Calculated properties

Within r2SCAN, Pd2CaSi2 [I4/mmm] is found to have a calculated density of 5.90 g/cm3, a formation energy ΔEcp relative to the most competing phases of -47 meV per atom, a crystal binding energy relative to isolated atoms of 4.74 eV per atom and a D(EF) of 0.51 per eV per atom.
Within r2SCAN, SrLiSF [P4/nmm] is found to have a calculated density of 3.45 g/cm3, a formation energy ΔEcp relative to the most competing phases of 41 meV per atom and a crystal binding energy relative to isolated atoms of 4.58 eV per atom.
Pt3ScGe [P4mm] was studied in r2SCAN, where its calculated density equals 12.87 g/cm3, its formation energy ΔEcp relative to the most competing phases equals 74 meV per atom, its crystal binding energy relative to isolated atoms equals 5.87 eV per atom and its D(EF) equals 0.36 per eV per atom.
Within r2SCAN, LaRhSi [P4/nmm] is found to have a calculated density of 6.79 g/cm3, a crystal binding energy relative to isolated atoms of 5.68 eV per atom and a D(EF) of 0.176 per eV per atom.
ZnN2H4 [I-42d] was studied in r2SCAN, where its calculated density equals 2.41 g/cm3 and its crystal binding energy relative to isolated atoms equals 3.26 eV per atom. When ZnN2H4 (amorphous) is measured, the density is 2.13 g/cm³ (298 K).
NaLa8H8S6 [R3m] was studied in r2SCAN, where its calculated density equals 4.92 g/cm3, its formation energy ΔEcp relative to the most competing phases equals 15 meV per atom, its crystal binding energy relative to isolated atoms equals 4.56 eV per atom and its D(EF) equals 0.10 per eV per atom.
Within r2SCAN, TaAlO4 [C2/m] is found to have a calculated density of 6.41 g/cm3, a formation energy ΔEcp relative to the most competing phases of 7 meV per atom and a crystal binding energy relative to isolated atoms of 7.02 eV per atom. In the lab, TaAlO4 (alumotantite, Pbcn) shows a density of 7.47 g/cm³.
Within r2SCAN, HfCaCsF7 [Imma] is found to have a calculated density of 4.61 g/cm3, a formation energy ΔEcp relative to the most competing phases of 78 meV per atom and a crystal binding energy relative to isolated atoms of 5.44 eV per atom.